DFT-HSE06 gives In4N2PSb (space group P3m1) (-2% biaxial strain in the (0001) plane) (remark: doubtful) an E_strained − E_unstrained of 7.390 meV/atom.